{"formula": "cubic VN(100) on orthorhombic Li2PdO2(011)", "xc": "r²SCAN+rVV10 with HSE06 band edges", "remark": "this method failed a lab check: a barrier's change between two metals on one substrate", "n-type barrier height [eV]": 0.714, "p-type barrier height [eV]": 2.53}
{"formula": "Ima2 Ca2Al2O5(010) on P42/mnm GeO2(100)", "xc": "r²SCAN+rVV10 with HSE06 band edges", "VBO (Ca2Al2O5 relative to GeO2) [eV]": 1.64, "CBO (Ca2Al2O5 relative to GeO2) [eV]": 3.18}
{"formula": "Pm-3m YZn(110) on C2/c Bi2Se3O10(110)", "xc": "r²SCAN+rVV10", "d_min (film–substrate) [angstrom]": 1.97, "interfacial dipole [eV]": -0.0532}
{"formula": "P63/mmc Zr(0001) on Cc Ga2S3(010)", "xc": "r²SCAN+rVV10 with HSE06 band edges", "remark": "this method failed a lab check: a barrier's change between two metals on one substrate", "n-type barrier height [eV]": 1.39, "p-type barrier height [eV]": 1.59}
{"formula": "cubic CuBr(110)/tetragonal CdSiAs2(110) junction", "xc": "r²SCAN+rVV10", "interfacial work of separation [J/m²]": 0.812, "d_min (film–substrate) [angstrom]": 2.28, "interfacial dipole [eV]": -0.0446}
{"formula": "tetragonal BiOBr(001) on top of tetragonal BaTe3(001)", "xc": "r²SCAN+rVV10 with HSE06 band edges", "VBO (BiOBr relative to BaTe3) [eV]": -1.51, "CBO (BiOBr relative to BaTe3) [eV]": -0.101}
{"formula": "a-ZrO2/Hf3Be interface", "xc": "r2SCAN", "remark": "a learned potential made the glass; this method failed a lab check: effective work function on HfO₂", "WF_eff [eV]": 3.68}
{"formula": "BiMgZnInO6", "sg": "R3", "xc": "r2SCAN", "net magnetic moment μ [μ_B/atom]": 0.00}
{"formula": "orthorhombic LaRh(010)/tetragonal CdSnAs2(100) junction, fit 2", "xc": "r²SCAN+rVV10", "remark": "this method failed a lab check: work of separation", "interfacial work of separation [J/m²]": 1.70}
{"formula": "cubic BaF2(111) on top of trigonal SrMg2As2(0001)", "xc": "r²SCAN+rVV10 with HSE06 band edges", "VBO (BaF2 relative to SrMg2As2) [eV]": -6.22, "CBO (BaF2 relative to SrMg2As2) [eV]": 0.760}
{"formula": "Fm-3m CoSi2(110) on Pnnm CrB4(101)", "xc": "r²SCAN+rVV10", "interfacial work of separation [J/m²]": 3.07, "d_min (film–substrate) [angstrom]": 1.99, "contact potential across the interface [eV]": -0.365}
{"formula": "2D heterostructure WTeS/MoSeS", "xc": "r²SCAN+rVV10 with HSE06 band edges", "CBO (WTeS relative to MoSeS) [eV]": -0.0337}